We ran WC on AuCuAl (#216) and found that its DOS within ~0.2 eV of EF is 0.361 states/eV per atom and its average vF is 11.60 10⁵ m/s.